Co3Rh5 (P63/mmc) by GGA-PBEsol -> cell volume per atom 13 Å³/atom
CuFe2GeC2O4F12 (C2/c) by r²SCAN+rVV10 -> ΔE_f -2.2 eV/atom
SrAlO2F (P31c) by r²SCAN -> D_calc 3.68 g cm⁻³, energy relative to competing phases 149 meV per atom, cohesive energy E_c 5.85 eV/atom
Mg2Pd2H (Cmce) by r²SCAN -> ΔE_f -0.6 eV/atom
BaNiFe10TcO19 (P63mc) by r²SCAN -> cell volume per atom 11 Å³/atom
CrNb2S4 (P-3m1) by r²SCAN+rVV10 -> max. atomic moment 3.25 μB, magnetic polarization J 0.00 T, Fermi-level spin polarization magnitude 0.00 %, energy change from FM to the most stable non-FM ordering -142 meV per magnetic atom
LaYNi2Te5 (Cmcm) by r²SCAN+rVV10 -> magnetic moment per atom 0.0 Bohr magnetons per atom
TiNb2Al (R-3m) by r²SCAN -> bulk modulus K 152 GPa
NiPd11Tl4H3 (P4/mmm) by r²SCAN -> magnetic moment per atom 0.0 Bohr magnetons per atom
Cr2V2O2(BO4)(PO4) (C2) by r²SCAN -> max. atomic moment 2.26 μB, magnetic polarization J 0.00 T
Ir2Au3 (R-3m) by r²SCAN -> magnetic moment per atom 0.0 Bohr magnetons per atom
BaAg3P (P3m1) by r²SCAN -> cell volume per atom 23 Å³/atom
Mn4Co8Si3B (110) surface (Pm-3m) by r²SCAN -> γ_surf 2.3 J m⁻²
La5Ta2O12 (C2/m) by r²SCAN -> modulus of rigidity (G) 56 GPa, Young's modulus of elasticity 148 GPa
Zr10MoBi5 (I422) by r²SCAN -> magnetic moment per atom 0.0 Bohr magnetons per atom
Bi2Sn3Te6 (R-3m) by r²SCAN+rVV10 -> ΔE_f -0.3 eV/atom
Sc2HfN (R-3m) by r²SCAN (remark: the magnetic order is undecided) -> magnetic moment per atom 0.0 Bohr magnetons per atom
LiGaH4 (Pnma) by r²SCAN -> magnetic moment per atom 0.0 Bohr magnetons per atom
MnS2 (Fd-3m) by r²SCAN+rVV10 (remark: the magnetic order is undecided) -> magnetic moment per atom 1.0 Bohr magnetons per atom
Ba2SrPb2Sn4 (C2/m) by r²SCAN+rVV10 -> cell volume per atom 35 Å³/atom
BaHfSnTe5 (P-1) by r²SCAN -> cell volume per atom 38 Å³/atom
Sr4ZnO5 (Pnma) by r²SCAN -> ΔE_f -2.6 eV/atom
SrMnGeO5 (P212121) by r²SCAN+U -> max. atomic moment 2.45 μB, magnetic polarization J 0.32 T, energy change from FM to the most stable non-FM ordering 1 meV per magnetic atom
K4Ti2NH2OF15 (P1) by r²SCAN -> magnetic moment per atom 0.0 Bohr magnetons per atom
SrCuZnF7 (Imma) by r²SCAN -> max. atomic moment 1.19 μB, magnetic polarization J 0.00 T, energy change from FM to the most stable non-FM ordering -9 meV per magnetic atom
Mg3SbN (Pm-3m) by r²SCAN -> modulus of rigidity (G) 68 GPa, Young's modulus of elasticity 162 GPa
Fe2W2O9 (Cmc21) by r²SCAN+U -> D_calc 5.55 g cm⁻³, energy relative to competing phases 75 meV per atom
MgHfAl (C2/m), no spin by r²SCAN -> ΔE_f -0.3 eV/atom
BaIn2BiSb (01-18) surface (R-3m) by r²SCAN+rVV10 -> ionization potential (IP) 3.8 eV
Mn2IrO6 (Pbcn) by r²SCAN+U -> cell volume per atom 10 Å³/atom
La2WO5(O2) (Pnma) by r²SCAN+rVV10 -> cell volume per atom 13 Å³/atom
BiAsS3 (P21) by r²SCAN+rVV10 -> D_calc 4.83 g cm⁻³, energy relative to competing phases 38 meV per atom, cohesive energy E_c 3.24 eV/atom